| Formula | Space group | System | Functional | Remark | Result |
|---|---|---|---|---|---|
| Fe2PdAl2B2 | Cmmm | - | HSE06 | - | density of states within about 0.2 eV of the Fermi energy 0.161 states/eV per atom; spin polarization near the Fermi level -4.66 %; highest spin magnetic moment among all atomic sites 2.097 Bohr magnetons |
| Ir2Rh7 | P-31m | (11-20) surface, 9.3 Å film | r2SCAN+SOC | - | density of states within about 0.2 eV of the Fermi energy 1.275 states/eV per atom |
| Nb | Cccm | - | HSE06 | - | density of states within about 0.2 eV of the Fermi energy 0.771 states/eV per atom |
| Pt2Pd8Bi(100) | C2/m | 20.7 Å thick film | optPBE-vdW | - | density of states within about 0.2 eV of the Fermi energy 1.289 states/eV per atom |
| Y4AsTe3(100) | I4/mmm | 6.0 Å thick film | N12 | doubtful | density of states within about 0.2 eV of the Fermi energy 0.497 states/eV per atom |
| VPtB | Cmcm | (001) surface, 7.3 Å film | r²SCAN | - | density of states within about 0.2 eV of the Fermi energy 0.699 states/eV per atom |
| Hf6Si2P(10-10) | P-62m | 18.6 Å thick film | r²SCAN | - | density of states within about 0.2 eV of the Fermi energy 0.501 states/eV per atom |
| Au3Sn2Bi(010) | P21/m | 4.2 Å thick film | HSE06 | - | density of states within about 0.2 eV of the Fermi energy 0.311 states/eV per atom |
| ScPt2Zn2Ga2(0001) | R-3m | 20.7 Å thick film | r2SCAN+SOC | - | density of states within about 0.2 eV of the Fermi energy 0.423 states/eV per atom |
| YCuBC | P4/nmm | - | r²SCAN | - | density of states within about 0.2 eV of the Fermi energy 0.251 states/eV per atom |
| NiTi | P21/m | - | LDA | - | density of states within about 0.2 eV of the Fermi energy 0.759 states/eV per atom; mean carrier speed at the Fermi energy 1.966 10⁵ m/s |
| HfAgZn(001) | P4/nmm | 10.7 Å thick film | PBEsol | - | density of states within about 0.2 eV of the Fermi energy 1.154 states/eV per atom |
| Y2PdAs2(10-10) | P63mc | 11.0 Å thick film | HSE06 | - | density of states within about 0.2 eV of the Fermi energy 0.203 states/eV per atom |
| Zr2FeIn | - | slab model of the (110) surface, ~9 Å thick, indexed on the ordered crystal's axes | HSE06 | - | density of states within about 0.2 eV of the Fermi energy 0.387 states/eV per atom; spin polarization near the Fermi level 13.32 %; highest spin magnetic moment among all atomic sites 2.348 Bohr magnetons |
| LaCo2AsN | Cmcm | - | PBEsol | - | density of states within about 0.2 eV of the Fermi energy 0.742 states/eV per atom; spin polarization near the Fermi level -10.03 %; highest spin magnetic moment among all atomic sites 0.607 Bohr magnetons |
| Nb6Mo5Ru | Immm | (001) surface, 6.8 Å film | r2SCAN+D3(BJ)-ATM | - | density of states within about 0.2 eV of the Fermi energy 1.149 states/eV per atom |
| C40 tantalum digermanide(0001) | - | 11.2 Å thick film | MVS | - | density of states within about 0.2 eV of the Fermi energy 0.453 states/eV per atom |
| Ni4Al | - | (001) film, about 7 Å thick, with In for the outermost Al | vdW-DF-cx | - | density of states within about 0.2 eV of the Fermi energy 1.368 states/eV per atom; spin polarization near the Fermi level -41.41 %; highest spin magnetic moment among all atomic sites 0.301 Bohr magnetons |
| Sc4Ru3Ga(10-10) | R-3m | 3.9 Å thick film | HSEsol | - | density of states within about 0.2 eV of the Fermi energy 0.418 states/eV per atom |
| NaCrF6 | Fm-3m | (001) surface, 8.1 Å film | PBEsol+SOC | - | density of states within about 0.2 eV of the Fermi energy 0.947 states/eV per atom; highest spin magnetic moment among all atomic sites 0.955 Bohr magnetons; maximum absolute m_orb over all atomic sites 0.102 Bohr magnetons |
| TiRuPtAl(110) | P4mm | 6.6 Å thick film | PBEsol | - | density of states within about 0.2 eV of the Fermi energy 0.459 states/eV per atom |
| VNi2Ge | - | (010) film, about 8 Å thick (on the ordered crystal's own axes), with Co for the outermost Ni | SOGGA | - | density of states within about 0.2 eV of the Fermi energy 0.997 states/eV per atom |
| Hf2Ta2CN3 | P-3m1 | - | HSE06 | - | density of states within about 0.2 eV of the Fermi energy 0.250 states/eV per atom |
| HfTe | P4/nmm | - | LDA | - | density of states within about 0.2 eV of the Fermi energy 0.506 states/eV per atom; mean carrier speed at the Fermi energy 3.233 10⁵ m/s |